DFT (PBEsol) gives a neutral La vacancy in LaSnSe [P4/nmm] (24-atom cell, from the pure elements) a formation energy E_f of 5.12 eV.
PBEsol+DMFT gives Co3Se4O10Cl2 [C2/m] a largest local d moment surviving at long times in the paramagnet of 2.878 μ_B and a largest instantaneous d-electron local moment of 2.901 μ_B.
DFT (PBEsol) gives Cs2OsCl6 [Fm-3m] a DOS within ~0.2 eV of E_F of 0.711 states/eV per atom, a spin polarization near E_F of -99.98 %, an arithmetic mean of the Voigt and Reuss shear moduli of 6.26 GPa, a polycrystalline Young's modulus (Hill) of 16.00 GPa, a C11 of 18.30 GPa and a C12 of 8.80 GPa.
r2SCAN+D3(BJ)-ATM predicts that HfTaSe2Te2 [C2/m] has a mean atomic volume of 26.4 Å^3/atom.
OFR2 gives Ba substituting for La (next to 10 Mg and 3 Pd) in Mg4La2PtPd [Amm2] (1 in 6) (remark: doubtful: it includes the strain energy of another functional's geometry) an energy of substitution of 0.65 eV.
DFT (PBEsol) predicts that the (110) face of Hf4MnRh3 [P4/mmm] (9.1 Å slab) has a WF of 4.22 eV.
vdW-DF gives LaBiPbSnO6 [R3] a CBM effective mass of 0.73 mₑ.
hybrid DFT (HSE06) predicts that a Br-on-Se substitution (site 2 of 3) in La3CuSiSe7 [P63] (sublattice concentration 1/14) has a computed largest energy gap near the Fermi level of 2.271 eV and a computed HOMO-LUMO gap of 0.000 eV.